Calculated properties

Rh8Sr3B6 [No. 69] by DFT-PBEsol -> density of states within about 0.4 eV of the Fermi level 0.272 states/eV per atom
Si8CGe7 [No. 25], substitutional Ga on the Si site (site 4 of 6), 1 out of 16 by DFT-PBEsol -> density of states within about 0.4 eV of the Fermi level 0.150 states/eV per atom
Al5W [No. 182], substitutional Ir on the Al site (site 3 of 3), 1 out of 30 by TM -> density of states within about 0.4 eV of the Fermi level 0.282 states/eV per atom
La2Ir3CoSi4 [P-4m2], Zr substituting for La, 1 in 6 by r²SCAN+rVV10 -> density of states within about 0.4 eV of the Fermi level 0.432 states/eV per atom
BiHfMg [No. 139], substitutional Zr on the Hf site, 1 out of 10 by DFT-HSE06 -> density of states within about 0.4 eV of the Fermi level 0.363 states/eV per atom
Mo2WTaS8 [No. 6], neutral Mo vacancy (site 1 of 2), 24-atom host supercell by SOGGA11 -> density of states within about 0.4 eV of the Fermi level 0.412 states/eV per atom
SnVS4 [No. 12] by r²SCAN+D3(BJ) -> density of states within about 0.4 eV of the Fermi level 0.386 states/eV per atom, spin polarisation near the Fermi level 68.20 %, largest spin moment on one atom 1.176 μB
GaPd4Ba2Sb3 [No. 115], neutral Ba vacancy, 30-atom host supercell by DFT-HSE06 -> density of states within about 0.4 eV of the Fermi level 0.440 states/eV per atom
Al13Ba7 [No. 164], substitutional K on the Ba site (site 2 of 4), 1 out of 14 by N12 -> density of states within about 0.4 eV of the Fermi level 0.471 states/eV per atom
Gd6FeBi2 [P-62m], Sb substituting for Bi, 1 in 6 by DFT-r2SCAN -> density of states within about 0.4 eV of the Fermi level 0.667 states/eV per atom, spin polarisation near the Fermi level 8.50 %, net spin moment of the cell 145.1 μB, largest spin moment on one atom 7.540 μB
Nb4Ru [R-3m] by DFT-PBEsol -> density of states within about 0.4 eV of the Fermi level 0.671 states/eV per atom
NbZrTe4 [No. 12], neutral Zr vacancy, 36-atom host supercell by HSE06+D3(BJ) -> density of states within about 0.4 eV of the Fermi level 0.345 states/eV per atom